According to r²SCAN, Li<sub>6</sub>Rh<sub>2</sub>In (R-3m) has a ρ of 4.53 g/cm^3, an energy relative to competing phases of 55 meV atom⁻¹, an E<sub>coh</sub> per atom of 2.71 eV/atom and an electronic density of states at the Fermi level N(E<sub>F</sub>) of 0.38 per eV per atom. According to r²SCAN, gamma-MoC (P-6m2) has a ρ of 8.67 g/cm^3, an energy relative to competing phases of -59 meV atom⁻¹, an E<sub>coh</sub> per atom of 6.78 eV/atom and an electronic density of states at the Fermi level N(E<sub>F</sub>) of 0.19 per eV per atom. Measurements on it find a density of 8.774 g/cm³ (WC type, 298 K, theoretical, from lattice constants). According to r²SCAN, Nb2InC MAX phase (P63/mmc) has a ρ of 8.21 g/cm^3, an energy relative to competing phases of -48 meV atom⁻¹, an E<sub>coh</sub> per atom of 6.24 eV/atom and an electronic density of states at the Fermi level N(E<sub>F</sub>) of 0.42 per eV per atom. Measurements on it find a density of 8.3 g/cm³ (theoretical density from lattice parameters). According to r²SCAN, SrMg<sub>2</sub>Sb<sub>2</sub> (P-3m1) has a ρ of 4.15 g/cm^3, an energy relative to competing phases of -119 meV atom⁻¹ and an E<sub>coh</sub> per atom of 3.00 eV/atom. Experiment gives SrMg2Sb2 (P-3m1) a density of 4.2 g/cm³ (Al2CaSi2 type, X-ray density).